DFT results

A phosphorus dopant on a selenium site (site 6 of 7) in Sn3GeSSe7 (space group No. 8) (on 1 of 21 sublattice sites) was studied in r2SCAN+D3(BJ), where its substitution energy equals 2.00 eV.
The (110) face of ZnRh (space group No. 221) (14.7 Å thick film) was studied in r2SCAN+SOC, where its surface energy equals 1.89 J/m².
A two-dimensional (2D) nanosheet of Mo2NbSe4Te2 was studied in r2SCAN+SOC, where its density of states within about 0.4 eV of the Fermi level equals 0.472 states/eV per atom.
The (001) face of GaMg8 (space group No. 139) (6.6 Å thick film) was studied in HSE06 (remark: doubtful: it includes the strain energy of another functional's geometry), where its surface energy equals 0.77 J/m².